First-principles data

With DFT (PBEsol), we obtain for Fe substituting for Pd (FePd) (site 1 of 3) in CuPd$_3$Se$_6$ in #146 (1 in 12) (remark: doubtful) a substitution energy of 0.09 eV.
Calculations on Co substituting for Ta (CoTa) in alpha-ditantalum carbide (1 in 18) with PET-OMat-S (machine-learned potential) yield a substitution energy of 2.02 eV.
Calculations on C substituting for N (CN) in Li$_3$N (trilithium nitride) in #191 (1 in 8) with BLYP+D3(BJ) (remark: doubtful: it includes the strain energy of another functional's geometry) yield a substitution energy of 4.43 eV.
Calculations on Li substituting for K (LiK) in AcCl$_4$K in #123 (1 in 4) with PET-OMat-S (machine-learned potential) yield a substitution energy of 0.91 eV.
Calculations on Pt substituting for Ni (PtNi) in a sheet of NiS$_2$ (nickel disulphide) (1 in 8) with PET-OMat-S (machine-learned potential) yield a substitution energy of -0.06 eV.
With r2SCAN+rVV10, we obtain for Zr substituting for Pb (ZrPb) in clausthalite (lead monoselenide) (1 in 16) (remark: doubtful) a substitution energy of -0.64 eV.
Calculations on Mo substituting for Si (MoSi) in Zr$_2$Si (dizirconium silicide) in #140 (1 in 8) with PET-MAD-S 1.6 (machine-learned potential) yield a substitution energy of 3.25 eV.
Calculations on Ba substituting for Mg (BaMg) in cubic magnesium dioxide (1 in 16) with optB88-vdW (remark: doubtful: it includes the strain energy of another functional's geometry) yield a substitution energy of 1.79 eV.
Calculations on Ge substituting for Si (GeSi) in Au$_2$MgScSi$_2$ in #38 (1 in 8) with DFT (PBEsol) yield a substitution energy of 0.13 eV.
With HSE06 hybrid DFT, we obtain for Ge substituting for P (GeP) in Al$_6$N$_5$P in #157 (1 in 6) (remark: doubtful: it includes the strain energy of another functional's geometry) a substitution energy of 4.15 eV.
Calculations on Ga substituting for Sn (GaSn) (site 2 of 2) in Si$_3$Sn in #115 (1 in 6) with HSE06 hybrid DFT (remark: doubtful: the k-mesh, or the interpolation on it, may be too coarse) yield a substitution energy of 0.02 eV.
With r2SCAN meta-GGA, we obtain for Si substituting for Al (SiAl) (12-fold site) in Al$_5$PtTi in #123 (1 in 20) a substitution energy of 0.71 eV.
With DFT (PBEsol), we obtain for Br substituting for F (BrF) (site 2 of 2) in F$_2$Sr$_2$Te$_2$Zn in #115 (1 in 8) a substitution energy of 3.82 eV.
Calculations on Ge substituting for Al (site 4 of 4) in Ga4Al4AsSb7 in Cm (1 in 12) with PET-OMat-S (machine-learned potential) yield a substitution energy of 0.87 eV.
With DFT (PBEsol), we obtain for Ca substituting for Cd in alpha-Cs2CdI4 in P21/m (1 in 4) a substitution energy of -2.44 eV.
Calculations on Cl substituting for S (site 1 of 4) in SnMoS2Se2 in P1 (1 in 12) with DFT-LDA (remark: doubtful: it includes the strain energy of another functional's geometry) yield a substitution energy of -1.36 eV.
Calculations on Ge substituting for Ga (GeGa) (next to 1 Ga and 3 Se) in Ga$_3$InS$_2$Se$_2$ in #164 (1 in 18) with MS-PBEl (remark: doubtful: it includes the strain energy of another functional's geometry) yield a substitution energy of 1.78 eV.
With DFT (PBEsol), we obtain for In substituting for Sn (InSn) in D019 SnTi$_3$ in #194 (1 in 6) a substitution energy of 0.68 eV.
With PET-MAD-S 1.6 (machine-learned potential), we obtain for Lu substituting for La (LuLa) in La$_2$Sn$_2$O$_7$ (lanthanum stannate) in #227 (1 in 8) a substitution energy of 0.19 eV.
With r2SCAN meta-GGA, we obtain for Ca substituting for Na (CaNa) in CsHNaP in #156 (1 in 9) a substitution energy of -0.03 eV.
With DFT (PBEsol), we obtain for P substituting for S in CuAu-ordered CuInS2 in P-4m2 (1 in 16) a substitution energy of 1.17 eV.
Calculations on Tl substituting for In (TlIn) (site 2 of 4) in In$_5$Rh in #51 (1 in 20) with HSE06 hybrid DFT yield a substitution energy of 0.13 eV.
With HSE06 hybrid DFT, we obtain for Mn substituting for Fe (MnFe) in FeZr$_3$ in #123 (1 in 8) (remark: doubtful: it includes the strain energy of another functional's geometry) a substitution energy of 1.24 eV.
Calculations on In substituting for Zn (InZn) in NSc$_2$TiZn in #10 (1 in 6) with mBEEF (remark: doubtful: it includes the strain energy of another functional's geometry) yield a substitution energy of -0.67 eV.
With r2SCAN meta-GGA, we obtain for C substituting for N (CN) in InN$_2$Sc$_3$ in #194 (1 in 12) a substitution energy of 2.53 eV.
Calculations on Hf substituting for Ti (HfTi) in Cr$_4$TaTi in #216 (1 in 4) with r2SCAN+rVV10 yield a substitution energy of 0.14 eV.
With DFT (PBEsol), we obtain for As substituting for P in Rh4SiP in R-3m (1 in 4) a substitution energy of 1.19 eV.
With N12, we obtain for P substituting for Te (PTe) (site 1 of 5) in Cd$_4$STe$_5$Zn$_2$ in #8 (1 in 15) (remark: doubtful: it includes the strain energy of another functional's geometry) a substitution energy of 1.41 eV.
Calculations on As substituting for N (AsN) (site 2 of 2) in CHf$_8$N$_4$ in #166 (1 in 8) with DFT (PBEsol) yield a substitution energy of 4.34 eV.
With DFT (PBEsol), we obtain for Dy substituting for Y (DyY) (site 2 of 2) in YInO$_3$ (yttrium indate) in #185 (1 in 6) a substitution energy of 0.50 eV.
With r2SCAN+rVV10, we obtain for Pb substituting for Ga (PbGa) (site 2 of 2) in α′-digallium trisulfide in #9 (1 in 12) a substitution energy of 2.23 eV.
With DFT-LDA, we obtain for In substituting for Ge (InGe) in Ga$_3$Ge$_2$O$_{14}$Sr$_3$Ta in #150 (1 in 4) (remark: doubtful: it includes the strain energy of another functional's geometry) a substitution energy of 4.01 eV.